First-principles data

At the PBEsol on HSE06 geometries level, Fe on In's site in bixbyite In2O3 (space group Ia-3) (charge 0, spin 5/2, on the In site with 6 O at a mean 2.19 Å, about C2 symmetry, nucleus: In with 6 O at 2.13 to 2.24 Å, 3.83 Å from the atom with the most spin, mean of 2 alike) (remark: the sign means little, as η is near 1) shows a ¹¹⁵In nuclear quadrupole coupling constant of -100 MHz.
At the r2SCAN on HSE06 geometries level, Al on Ga's site next to Zn on Ga's site in InGaZnO4 (space group P2/m) (Ga and Zn ordered in rows, charge 0, spin 1/2, about Cs symmetry, nucleus: In with 6 O at 2.15 to 2.27 Å, 3.12 Å from the atom with the most spin) shows a ¹¹⁵In nuclear quadrupole coupling constant of 189 MHz and an atomic spin population (Voronoi partitioning) of -0.002 electrons.